Compound; Symmetry; Case; Method; Electronic DOS in a window of about ±0.4 eV centered on the Fermi energy [states/eV per atom]
NbRu2RhAl2; P4mm; Ag_Ru (14-fold site), 1 in 8; r2SCAN; 0.526
La3Ni2N3SbP; Cmcm; -; r²SCAN+rVV10; 0.315